Calculations on KTlI2 (R-3m) (at 2 GPa) with PBEsol yield a direction-averaged hole mass mh (harmonic mean) of 0.740 m_e. Calculations on Mn2Rh4NiPd (Cmmm) with PET-OMat-S (machine-learned potential) (remark: without LO-TO splitting) yield a highest-frequency Γ mode without LO–TO splitting of 249 cm⁻¹. With r2SCAN, we obtain for Ba2VMoO6 (Fm-3m) (at 10 GPa) a N(E) within ~0.2 eV of EF of 0.339 states/eV per atom. Calculations on C4Br4S3 (P-1, no. 2) (-1.5% biaxial strain in the (010) plane) with HSE06+D3 yield a unit-cell edge length a of 8.015 Å, a unit-cell parameter b of 8.370 Å, a lattice constant c of 9.011 Å, a crystal density of 2.848 g/cm3, a mean NN distance of 1.706 Å and a smallest first-neighbour distance of bromine of 1.848 Å.